mBEEF predicts that a (100)-oriented surface of BeZn4S5 (I-4m2) (7.4 Å film) has an EA of 3.10 eV. PBEsol gives a (11-20)-oriented surface of Sr2Zn2GeSn (P-6m2) (8.9 Å film) an EA of 3.31 eV.